Calculated properties

an extra Ru atom in amorphous SiOₓ with x = 1.5, mean over cells' lowest sites
functional: PBEsol on r²SCAN geometries
remark: not checked against measurements; the glass is a bond-switching model; inside a band
transition level above valence band (+2/+1): -0.41 eV

orthorhombic HfO2 (Pca21, orthorhombic), Ti_Hf
functional: DFT-HSE06
remark: less sure for a partly filled d or f shell; the host's gap may be too narrow; this method missed its lab check
transition level above valence band (0/-1): 3.71 eV
transition level below conduction band (0/-1): 2.36 eV
transition level above valence band (-1/-2): 5.21 eV
transition level below conduction band (-1/-2): 0.86 eV